Within r2SCAN+SOC, the (001) surface of cubic Zr2C (Fd-3m) (7.0 Å film) is found to have a DOS within ~0.2 eV of E_F of 0.661 states/eV per atom.
Within r2SCAN meta-GGA, Ba substituting for Ca in Ca2SnO4 (Pbam) (1 in 8) is found to have an energy of substitution of 1.67 eV.
Mo2Ta2SSe6I (Cm) (far pair) was studied in optB88-vdW (remark: doubtful: the average over energy may be far from the value at the Fermi level itself, and can even change the other way), where its DOS within ~0.4 eV of E_F equals 0.379 states/eV per atom.
Neutral manganese on the gold site (MnAu) (site 6 of 7) in Au14MnGe (Amm2) (32-atom cell) was studied in r2SCAN meta-GGA, where its DOS within ~0.4 eV of E_F equals 0.337 states/eV per atom, its spin polarization near the Fermi level equals -4.15 %, its net spin magnetisation per cell equals 12.86 μB and its largest local spin magnetic moment μ_spin equals 4.443 μB.
Within DFT (PBEsol), the (11-20) surface plane of PtSrO3 (R-3) (11.1 Å film) is found to have a theoretical minimum direct band gap of 0.581 eV.
Within r2SCAN meta-GGA, neutral phosphorus on the arsenic site (PAs) in Sr2Cs2PAs (P4mm) (24-atom cell, from the pure elements) is found to have a formation energy of 0.28 eV.
F substituting for O (next to 3 Na, 2 Ni and 1 Pb) in Na2NiPbO4 (P2/m) (12.5% F) was studied in r2SCAN meta-GGA (remark: doubtful: the moment doesn't fit the electron count, so bands are partly filled on this k-mesh), where its net spin magnetisation per cell equals 4.76 μB and its largest local spin magnetic moment μ_spin equals 1.670 μB.
Within r2SCAN meta-GGA, CdAs4 (P2_1/c) is found to have a mean nearest-neighbour (NN) distance of cadmium for a coordination number of 6 of 2.875 Å.
Within r2SCAN meta-GGA, the (10-10) surface plane of CrAgTe2 (R-3m) (3.4 Å film) is found to have a DOS within ~0.2 eV of E_F of 0.542 states/eV per atom, a spin polarization near the Fermi level of 70.35 % and a largest local spin magnetic moment μ_spin of 3.648 μB.
Within vdW-DF-cx, the (100) surface plane of manganese aluminum (MnAl) (Pmma) (21.3 Å film) is found to have a vacuum work function of 4.53 eV.
Within SOGGA, barium-site yttrium (YBa) in FeBaO3 (Pm-3m) (1 in 7) (remark: doubtful: it includes the strain energy of another functional's geometry) is found to have an energy of substitution of -2.31 eV.
Within DFT (PBEsol), the (110) surface plane of cobaltous chromate (CoCrO4) (Cmcm) (8.9 Å film) (remark: doubtful) is found to have a γ_surf of 1.51 J/m2.
A film with its surfaces parallel to the (0001) planes of Co3Fe2 (about 8 Å thick ({111} on the underlying cubic axes), with Mn for the outermost Co) was studied in r2SCAN meta-GGA, where its vacuum work function equals 3.55 eV.
Within r2SCAN meta-GGA, GaAuMg6 (I4/mmm) is found to have a volume per atom of 20.0 Å3/atom.
K8Na4P2BiSb (Imm2) was studied in DFT-LDA (remark: doubtful: the gap is so narrow that the bands may be crossed or inverted), where its theoretical E_gap equals 0.09 eV.
Within DFT (PBEsol), the (100) surface plane of Pd2Pt2Sr2P3 (I-4m2) (6.3 Å film) is found to have a vacuum work function of 3.98 eV.